We ran Boltzmann equation in r²SCAN+U on Cr2O3 in R-3c, #167 (temperature: 600) (remark: without scattering by spins) and found that its average lattice thermal conductivity at 600 K (r2SCAN+U) is 23.6 W/m·K, its smallest principal value of the lattice thermal conductivity tensor at 600 K from the Boltzmann transport equation with r²SCAN+U is 21.85 W/m·K and its κ_lat anisotropy ratio (max/min) at 600 K from BTE calculations using r2SCAN with a Hubbard U correction is 1.24.